compound, symmetry, system, functional, remark, lower limit of the stable charge states [e]
ZnTe, F-43m, H on Te's site, DD-RSH-CAM, a charge may not be stable; this method missed its lab check, -3
GeSi3, P-4m2, "Au interstitial (Au_i), ordered alloy", DD-RSH-CAM, a lower state may be missing; a charge may not be stable; this method missed its lab check, -1
GaAl7N8, Cm, "interstitial Mo, an ordered alloy", HSE06, a lower state may be missing; a charge may not be stable; a further charge may be stable; this method missed its lab check, -2
zinc-blende GeSi, F-43m, Sr on Si's site, r2SCAN with HSE06 band edges, a charge may not be stable, -2
YAl3N4, Cm, "Co on Y's site, an ordered alloy", HSE06, this method missed its lab check, -1
Si2ON2, Cmc21, Zn on Si's site, HSE06, -, -2
wurtzite CdS, P63mc, C interstitial (C_i), r2SCAN+rVV10 with HSE06 band edges, a lower state may be missing, 0.00
4H-SiC, P63mc, "Sn on C's site, on the 2b site with 4 Si neighbours at a mean 1.88 Å", r2SCAN with HSE06 band edges, -, 0.00
hexagonal La2O3, -, Gd at the La position (GdLa), HSE06, a charge may not be stable; a further charge may be stable, -1
α-Al2O3, R-3c, Ce at the Al position (CeAl), DD-RSH-CAM, not checked against measurements, 0.00
zinc-blende AlAs, F-43m, interstitial P, DD-RSH-CAM, a lower state may be missing; a further charge may be stable; this method missed its lab check, -1
β-N4Si3, -, Mn interstitial (Mn_i), HSE06, a lower state may be missing; the carriers may be the host's own; a charge may not be stable; this method missed its lab check, -3